When MoBr₄ on C₂H₅/Mo(110) at a precoverage of 3.6 C₂H₅/nm² (surface cell area 1.12 nm²) is calculated with optB88-vdW//rev-vdW-DF2 (remark: the same calculation in rev-vdW-DF2 missed its lab check on clean surfaces; an adsorbed state may be short-lived; it may split as it lands), the weakening of adsorption relative to the clean surface (positive if weaker) is 1.37 eV.
When HI adsorbed on the Ru(0001) surface at an ethylbenzene precoverage of 1.3 nm⁻² (1.59 nm² cell, PhEt: ethylbenzene) is calculated with r²SCAN+rVV10//rev-vdW-DF2 (remark: the same calculation in rev-vdW-DF2 missed its lab check on clean surfaces; an adsorbed state may be short-lived; the clean surface's cell may differ in width), the weakening of adsorption relative to the clean surface (positive if weaker) is 0.00 eV.
We ran rev-vdW-DF2 on CHOH/Ir(111) (methylcyclopentadienyl precoverage 1.9 nm⁻²) (surface cell area 1.61 nm²) (remark: this method missed its lab check on clean surfaces; the clean surface's cell may differ in width) and found that its weakening of adsorption relative to the clean surface (positive if weaker) is 0.17 eV.
We ran r²SCAN+rVV10//rev-vdW-DF2 on SiH3SiH2SiH2 adsorbed on Co/Si-terminated CoSi(100) precovered with 3.4 CO per nm² (1.17 nm² cell) (remark: the same calculation in rev-vdW-DF2 missed its lab check on clean surfaces; an adsorbate has partly split; an adsorbed state may be short-lived; the slab's lower magnetic state isn't used) and found that its weakening of adsorption relative to the clean surface (positive if weaker) is 0.76 eV.
We ran r²SCAN+rVV10//rev-vdW-DF2 on HCOOH adsorbed on the Rh(211) surface with 1.7 preadsorbed Cp ligands per nm² (surface cell area 1.78 nm²) (remark: the same calculation in rev-vdW-DF2 missed its lab check on clean surfaces; the search may have missed a lower arrangement of the layer; the slab's lower magnetic state isn't used; the clean surface's cell may differ in width) and found that its weakening of adsorption relative to the clean surface (positive if weaker) is 0.01 eV.